First-principles data

the Bethe-Salpeter equation for an X-ray absorption spectrum (on r2SCAN's bands) run on ScBe₃As₃ [#148] finished: X-ray absorption cross section at the first maximum of the beryllium K edge from the Bethe–Salpeter equation = 5.40 Mb
the Bethe-Salpeter equation for an X-ray absorption spectrum (on r2SCAN's bands) run on BeZnSn2As4 [I-4] finished: X-ray absorption cross section at the first maximum of the beryllium K edge from the Bethe–Salpeter equation = 2.80 Mb